DFT results

## BeHg3S4 in I-42m, (100) surface, t_film = 11.2 Å
N12 results
IP: 6.11 eV